At the transition-state theory on optB88-vdW//r2SCAN+rVV10 level, tetrakis(dimethylamido)hafnium adsorbed on a full inhibitor layer of benzoic acid (bound by PhCOOH + OH* → C7H5O2* + H2O; 5.0 per nm²), less one molecule per cell, on OH-terminated amorphous HfO₂ (6.7 OH nm⁻²) (1.19 nm² cell) (remark: not checked against measurements; one patch of a glass that a learned potential made; with estimated vibrations) shows an Arrhenius E_des for intact molecular desorption at 250 °C of 0.88 eV, a base-10 logarithm of the rate constant for desorption of the intact molecule in s⁻¹ at 150 °C of 8.6, a base-10 logarithm of the rate constant for desorption of the intact molecule in s⁻¹ at 250 °C of 10.6 and a base-10 logarithm of the rate constant for desorption of the intact molecule in s⁻¹ at 350 °C of 12.0. According to transition-state theory on rev-vdW-DF2//r2SCAN+rVV10, Mo(CO)6 adsorbed on a full inhibitor layer of aniline (bound by aniline → C6H6N* + ½ H2; 2.7 per nm²) on bare W(110) (1.48 nm² cell) (remark: not checked against measurements; with estimated vibrations) has an Arrhenius E_des for intact molecular desorption at 250 °C of 0.38 eV, a base-10 logarithm of the rate constant for desorption of the intact molecule in s⁻¹ at 150 °C of 11.8 and a base-10 logarithm of the rate constant for desorption of the intact molecule in s⁻¹ at 250 °C of 12.7. At the transition-state theory on r2SCAN+rVV10 level, dicarbonyl(cyclopentadienyl)(ethyl)ruthenium adsorbed on a full inhibitor layer of acetic acid (bound by AcOH + OH* → C2H3O2* + H2O; 3.4 per nm²) on OH-terminated amorphous SiO₂ (4.1 OH nm⁻²) (1.45 nm² cell) (remark: not checked against measurements; one patch of a glass that a learned potential made; the slab has a lower form; with estimated vibrations) shows an Arrhenius E_des for intact molecular desorption at 250 °C of 0.62 eV, a log₁₀ of the Arrhenius prefactor for desorption of the intact molecule, in s⁻¹, at 250 °C of 17.9, a base-10 logarithm of the rate constant for desorption of the intact molecule in s⁻¹ at 150 °C of 10.5, a base-10 logarithm of the rate constant for desorption of the intact molecule in s⁻¹ at 250 °C of 12.0 and a base-10 logarithm of the rate constant for desorption of the intact molecule in s⁻¹ at 350 °C of 12.9. According to transition-state theory on rev-vdW-DF2//r2SCAN+rVV10, Mo(CO)6 adsorbed on a full inhibitor layer of trimethoxy(phenyl)silane (bound by SiPh(OMe)3 → SiC8H11O2* + CH3O*; 1.1 per nm²), less one molecule per cell, on clean (100) surface of TiN (1.78 nm² cell) (remark: not checked against measurements; its electronic state is in doubt; with estimated vibrations) has an Arrhenius E_des for intact molecular desorption at 250 °C of 1.44 eV, a base-10 logarithm of the rate constant for desorption of the intact molecule in s⁻¹ at 150 °C of 1.7, a base-10 logarithm of the rate constant for desorption of the intact molecule in s⁻¹ at 250 °C of 5.0 and a base-10 logarithm of the rate constant for desorption of the intact molecule in s⁻¹ at 350 °C of 7.2.